Calculated properties

r2SCAN+rVV10 run on ordered CuAlTe1.5Se0.5(20-1) surface [C2, monoclinic], top layer Te, then Al, from the bulk band edges finished: ionisation energy = 5.00 eV
r2SCAN with HSE06 band edges run on α-P3N5 [C2/c, monoclinic], lithium interstitial, at the chemical potentials of the host's decomposition phases (remark: further charges may be stable) finished: formation energy ΔE_f with the Fermi level at the center of the bandgap = 1.57 eV
r2SCAN+U run on MgFeF4 [C2/c, monoclinic], neutral iron monovacancy, in the iron-rich limit finished: formation energy = 3.18 eV
r2SCAN run on CdGa4P4S [R3m, rhombohedral], self-trapped electron polaron (remark: no self-trapped carrier was found) finished: trapping energy = 0.00 eV